Calculated properties

Ta1 Te6 Zr2 (C2/m, #12); r2SCAN+rVV10; volume 30 Å³/atom